TiV<sub>2</sub>C<sub>2</sub> (R-3m, no. 166) / r2SCAN / enthalpy of formation -0.78 eV per atom
NaTbS2 (R-3m) / rMS-RPBEl (remark: doubtful: the cells may be in different spin or electronic states, so their differences needn't come from the stated change) / enthalpy of formation -1.80 eV per atom
ScWF<sub>6</sub> (Fm-3m, no. 225) / PBEsol / enthalpy of formation -2.78 eV per atom
Co<sub>3</sub>Pt<sub>4</sub>Cu (P4/mmm, no. 123) / optB88-vdW (remark: doubtful: it includes the strain energy of another functional's geometry) / enthalpy of formation -0.09 eV per atom
ZrSi<sub>4</sub>C<sub>5</sub> (P3m1, no. 156) / HSE06 (remark: doubtful: it includes the strain energy of another functional's geometry) / enthalpy of formation -0.14 eV per atom
Ti3Co2Ga3 (P-62m) / PBEsol / enthalpy of formation -0.54 eV per atom
Pd<sub>4</sub>AgAuSn<sub>2</sub> (P4/nmm, no. 129) / PBEsol / enthalpy of formation -0.41 eV per atom
GaSb (P2/m, no. 10) / r2SCAN / enthalpy of formation 0.25 eV per atom [expt.: GaSb (F-43m): formation enthalpy = -41.8 kJ/mol (298 K)]